Calculated properties

Compound; System; Method; Remark; Absolute IR intensity A per cell (E-field perpendicular to the surface) [km/mol]
α-cristobalite SiO2(101) with 4.9 single silanols per nm²; band of the bend of OH bonded to La and Si (one mode per cell) at the reacting site after the step La-O-H* + Hf(NMe2)4 → La-O-Hf(NMe2)3* + HNMe2 (earlier: LaCp3 binds at O-H and loses Cp as CpH, then H2O replaces the grafted group's Cp with OH, releasing CpH (twice)), 1.6 nm² cell; rev-vdW-DF2; "not checked against measurements; other bonds also changed, which the equation doesn't show; the product may have lower forms"; 24